Calculated properties

the reaction NH3* + O* → NH2* + OH* on Rh(111) precovered with 9.9 O per nm², 1.01 nm² cell | harmonic transition-state theory on rev-vdW-DF2 (remark: this method missed its lab check on clean surfaces' barriers; the layer rearranges into a higher form than its reference, and a lower one may exist; the search may have missed a lower arrangement of the layer) | log10 of the forward rate constant in s⁻¹ (200 °C, per site at unit coverages): 0.0 | log10 of the forward rate constant in s⁻¹ (300 °C, per site at unit coverages): 2.3 | log10 of the forward rate constant in s⁻¹ (400 °C, per site at unit coverages): 3.9 | log10 of the backward rate constant in s⁻¹ (300 °C, per site at unit coverages): 7.5
monoclinic hafnium oxide, La–vacancy defect pair (La(Hf)–v(O)), charge -2, spin 1/2, on the O site with 3 Hf at a mean 2.08 Å, about C1 symmetry, nucleus: La with 7 O at 2.25 to 3.15 Å, part of the defect, 3.49 Å from the atom with the most spin | DFT-HSE06 (remark: hardly checked against measurements for such a metal; the isotropic part lacks core polarization) | isotropic ¹³⁹La hyperfine coupling a: -29.2 MHz | axial ¹³⁹La hyperfine coupling b (A∥ = a + 2b): 5.95 MHz
a-Al2O3/a-InGa3Zn2O8 stack, O atom (bonded to 4 Al at 1.87 to 2.25 Å; 2.5 Å into the amorphous Al2O3 from the interface) in a stack | r²SCAN ΔSCF on HSE06 geometries (remark: atoms' shifts narrowly missed their lab check; one small model of the interface; includes this model's interface dipole) | core-level O 1s binding-energy shift (relative to the mean line inside the amorphous InGa3Zn2O8): 1.17 eV
Si dangling bond (backed by two Si and one Ge) with added H near the interface of HfO2/SiO2 on Si0.75Ge0.25(001) strained to Si, d = 0.5 Å into Si0.75Ge0.25, measured from interface 1 (SiO2 on the upper (001) face of Si0.75Ge0.25) | DFT-r2SCAN (remark: one site in one model; a lower structure may be missing; the same calculation in HSE06 missed its lab check) | binding energy (positive if bound) relative to a free H atom (charge 0 before and after): 3.47 eV | binding energy (positive if bound) relative to a free H atom (Fermi level at the VBM of Si0.75Ge0.25): 3.47 eV | binding energy (positive if bound) relative to a free H atom (Fermi level at mid-gap of Si0.75Ge0.25): 3.47 eV | binding energy (positive if bound) relative to a free H atom (Fermi level at the CBM of Si0.75Ge0.25): 3.24 eV
cubic Ni (nickel) (Fm-3m), He–vacancy complex, ferromagnetic state, He–Ni coordination number 12 | r²SCAN on rescaled RPBE geometries (remark: not checked against measurements; this functional tends to overestimate metals' moments) | binding energy of interstitial He to the vacancy (positive if they attract, without zero-point energy): 2.79 eV | binding energy of interstitial He to the vacancy (positive if they attract, with zero-point energy from RPBE): 2.79 eV
the gas-phase dissociative ionization e⁻ + GeOF → GeO + F⁺ + 2 e⁻ | ωB97M-V//ωB97X-D3(BJ) (remark: not checked against measurements) | thermochemical threshold energy at 0 K: 20.02 eV
an isolated pair of neutral Ta and Os atoms, lowest electronic state found, the interaction energy over the bare nuclei's repulsion | scalar-relativistic r²SCAN (remark: not checked against measurements) | screening function (1 Å apart): 0.00336
thermal ALD of NiSi on Ni/Si-terminated NiSi(111) from Ni(CH2CHCH2)Cp, then SiHCl3, then H2, doses: 10 Pa for 2 s then 100 Pa for 10 s then 100 Pa for 10 s, with 5 s purges | a mean-field microkinetic model on RPBE//rev-vdW-DF2 (worse than guessing on published processes) (remark: this model missed its lab check; the model has no sink for the precursor's carbon, so any that stays limits growth; some by-products' volatility is assumed; no growth of NiSi, with solid C favoured; that may be false, as this functional puts deposition too far uphill) | net Ni growth per cycle (200 °C): 0.00 atoms/nm² | net Si growth per cycle (200 °C): 0.00 atoms/nm²
SiH2Cl2 on clean GaN(10-10), molecular adsorption, coverage 1.01 nm⁻² | r²SCAN+rVV10 (remark: not checked against measurements; at best metastable, as a reacted form is lower in r2SCAN+rVV10) | adsorption energy (negative if bound): -0.75 eV
Gd on the Hf sublattice paired with a missing O atom at the 180° ferroelectric domain wall on (010) in polar orthorhombic (Pca2₁) Hf0.5Zr0.5O2, wall propagation by O passage through the cation plane, tetragonal mode flipped with zero polar-layer shift (local Pbca stacking), (001)-layered cations, total defect charge +1, sites (0, 0, 0) and (0.25, -0.25, -0.25) of the nonpolar prototype cell, 3-fold O site, areal pair density 1/(53 Å²) | r²SCAN on r²SCAN+rVV10 geometries (remark: not checked against measurements; the defect partly reverses its neighbours; the defect changes its form as the wall passes; a layer can be half reversed, so the wall's places are only nominal; the defect's form is only metastable; a well on the path isn't counted; uncorrected for its images' field, which can attract the wall) | barrier for the wall to step through the defect (easier direction): 1.075 eV | barrier for the wall to step through the defect (harder direction): 1.229 eV | highest overall climb for the wall to pass the defect (easier direction): 1.276 eV | highest overall climb for the wall to pass the defect (harder direction): 1.506 eV
HF* dissociation to F* and H* on the Si-terminated CoSi2(111) surface | r²SCAN+rVV10//rev-vdW-DF2 (remark: not checked against measurements) | reaction energy (each species adsorbed separately): -1.48 eV
adsorbate-free Cu(111) paired with AlN(0001) bearing one NH2 or NH3 on each surface Al atom in a 3:1 ratio, initial uptake of trichloro(cyclopentadienyl)hafnium with no inhibitor, precursor pressure at the surface 10 Pa | transition-state theory on r²SCAN+rVV10 (no better than guessing on published processes) (remark: this method missed its lab check on sticking probabilities; first steps on ideal surfaces, not a film's selectivity; the limits are for a further step that takes 1 s or no time; this approach missed its lab check on selectivity) | lower limit of log10 of the uptake rate on Cu(111) over that on AlN (150 °C): 9.9 | lower limit of log10 of the uptake rate on Cu(111) over that on AlN (250 °C): 6.0 | lower limit of log10 of the uptake rate on Cu(111) over that on AlN (350 °C): 3.3 | upper limit of log10 of the uptake rate on Cu(111) over that on AlN (150 °C): 12.8 | upper limit of log10 of the uptake rate on Cu(111) over that on AlN (250 °C): 11.7 | upper limit of log10 of the uptake rate on Cu(111) over that on AlN (350 °C): 10.9